Computed values

According to PET-OMat-S (machine-learned potential), Mg₂ZnSSe₂ [Cmc2₁] has an atomic volume of 24.5 A^3/atom.
At the SOGGA level, Ta₄Pd [P1̄] shows an atomic volume of 17.0 A^3/atom.
At the PBEsol level, BaVAsO₆ [P312] shows an atomic volume of 13.6 A^3/atom.
According to SevenNet-l3i5 (machine-learned potential), Cs3Al2GaBi3H3 [R3] has an atomic volume of 32.0 A^3/atom.
According to r2SCAN, K₂Na₂ThO₄ [C2/m] has an atomic volume of 18.6 A^3/atom.
According to PET-OMAD-S (machine-learned potential), ZrAg2In [Fm-3m] has an atomic volume of 18.8 A^3/atom.
At the r2SCAN level, Mg₂TeSe [P4/mmm] shows an atomic volume of 23.5 A^3/atom.
At the PBEsol level, AuAgPd₂In [Cm] shows an atomic volume of 16.8 A^3/atom.